1. Tl2Zn3Se4 (space group C222): r2SCAN+rVV10 net magnetic moment 0.0 μB per atom
2. InSc$_2$Cl$_2$F$_5$ (space group P4/mmm): r2SCAN+rVV10 net magnetic moment 0.0 μB per atom
3. Ti$_2$Ta intermetallic (space group I4/mmm): DFT-PBE net magnetic moment 0.0 μB per atom
4. Ca3Tm2S5 (space group R-3m): DFT-PBE (remark: 4f moments left out) net magnetic moment 0.0 μB per atom
5. magnesium beryllium arsenide MgBe$_2$As$_2$ (space group P$\bar{3}$m1): r2SCAN+rVV10 net magnetic moment 0.0 μB per atom
6. Li$_2$RhPb intermetallic (space group P4/nmm): DFT (r2SCAN) net magnetic moment 0.0 μB per atom
7. AlCuMn$_2$Ba$_2$P$_4$ (space group Pccm): DFT (r2SCAN) net magnetic moment 0.0 μB per atom
8. Tl2Lu2CdTe5 (space group P3m1): hybrid DFT (HSE06) net magnetic moment 0.0 μB per atom
9. europium chromium rhenium boride EuCrReB$_6$ (space group Imm2): DFT-PBE net magnetic moment 0.7 μB per atom
10. CoK$_2$I$_3$F (space group Cm): r2SCAN+U (remark: the magnetic order is undecided) net magnetic moment 0.4 μB per atom
11. potassium cadmium hafnium fluoride KCdHfF$_7$ (space group Cmcm): r2SCAN+rVV10 net magnetic moment 0.0 μB per atom
12. cesium potassium mercury iodide CsKHg$_2$I$_6$ (space group C222$_1$): DFT-PBE net magnetic moment 0.0 μB per atom
13. lithium aluminum hydride LiAlH$_4$ (space group C222$_1$): DFT (r2SCAN) net magnetic moment 0.0 μB per atom
14. cubic NaClO$_3$: DFT (r2SCAN) net magnetic moment 0.0 μB per atom
15. thallium zinc telluride Tl$_2$ZnTe$_2$ (space group I$\bar{4}$2d): r2SCAN+rVV10 net magnetic moment 0.0 μB per atom
16. LiCa$_2$CuPb$_5$ intermetallic (space group P4/mmm): DFT-PBE net magnetic moment 0.0 μB per atom
17. Gd(OH)2Cl (space group P21/m): DFT (r2SCAN) net magnetic moment 0.0 μB per atom
18. Rb2PbO3 (space group Cmc21): r2SCAN+rVV10 net magnetic moment 0.0 μB per atom
19. strontium bismuth ruthenium oxide Sr$_2$BiRuO$_6$ (space group P2$_1$/c): DFT (r2SCAN) net magnetic moment 0.0 μB per atom
20. CsRh2P2 (space group I4/mmm): DFT-PBE net magnetic moment 0.0 μB per atom
21. lithium neodymium telluride Li$_2$NdTe$_2$ (space group P$\bar{3}$m1): DFT-PBEsol (remark: 4f moments left out) net magnetic moment 0.0 μB per atom
22. potassium manganese fluoride KMnF$_4$ (space group C2/c): r2SCAN+U (remark: the magnetic order is undecided) net magnetic moment 0.7 μB per atom
23. BaAg$_2$Cd$_2$ intermetallic (space group I4/mmm): DFT-PBE net magnetic moment 0.0 μB per atom
24. rubidium lutetium indium bromide Rb$_2$LuInBr$_6$ (space group P2$_1$): r2SCAN+rVV10 net magnetic moment 0.0 μB per atom